crystal & symmetry & theory & square root of the one-axis MSD of antimony atoms at 298 K from vdW-corrected r²SCAN [angstrom] \\
\hline
chalcopyrite Ga$_2$SbAs & - & r2SCAN+rVV10, harmonic & 0.0924 \\
Al4Sb3As & P-43m & r2SCAN+rVV10, harmonic & 0.0938 \\